Simulation summary

Q: What does SevenNet-l3i5 (machine-learned potential) give for Cu1 Pt1 Rh2 (I4̄m2, #119)?
A: The Voigt–Reuss–Hill shear modulus is 59.59 GPa, the modulus of elasticity (Hill average) is 163.0 GPa, the single-crystal elastic constant C11 is 246.9 GPa, the single-crystal elastic constant C12 is 187.7 GPa, the single-crystal elastic constant C13 is 183.2 GPa and the single-crystal elastic constant C33 is 250.1 GPa.

Task: estimate the r²SCAN result for Al1 Si1 Sr1 (P4/nmm, #129).
Answer: computed energy gap 0.00 eV
Experimentally, Al1 Si1 Sr1 (phase not stated) has a band gap of 0 eV (a metal, no gap).